Computed values

DFT-PBE predicts that MgO4Zn3 (space group Pmm2) (remark: doubtful) has a static dielectric constant of 9.1.

r²SCAN+D3(BJ) gives C8Si7Sn (space group P3m1) a static dielectric constant of 10.3.

In the lab, Si3N4 (P63/m) shows a static permittivity of 7.9 (β, ceramic, 298 K). r²SCAN+D4 gives beta-Si3N4 (space group P63/m) a static dielectric constant of 7.7.

In experiments on unstrained ZrSiO4 (zircon, I41/amd), the static permittivity is 12 (293 K). DFT-PBEsol gives reidite (ZrSiO4) (space group I41/a) (-1% biaxial strain in the (100) plane) a static dielectric constant of 15.5.

DFT-PBEsol gives GeO4Si (space group Cmmm) (+2.4% strain along [100], no Poisson relaxation) a static dielectric constant of 13.6.

DFT-PBE gives Ge3N8Si3 (space group P-6) a static dielectric constant of 9.1.

DFT-PBE gives ScInN2 (space group R-3m) (+3% uniaxial strain along [0001], other dimensions held) a static dielectric constant of 62.5.

DFT-PBEsol gives NaYS2 (space group R-3m) a static dielectric constant of 13.2.